Simulation summary

HSE06 on r2SCAN geometries predicts that a Ga atom (bonded to 4 O; 3.84 Å from the defect) at an O vacancy with one H 2.9 Å away (charge -1; as H on metal; the missing O was bonded to 3 Ga; the metals nearest to the vacant site are Ga at 1.5 Å, Ga at 1.6 Å, Ga at 2.1 Å, Ga at 3.1 Å and Ga at 3.5 Å) in Ga-Zn-O in the amorphous phase (Ga:Zn at. ratio 5:1) (remark: such values missed their lab check; a learned potential made the glass; metals trap two of the electrons) has a ⁷¹Ga quadrupole coupling constant (C_Q) of -18.2 MHz.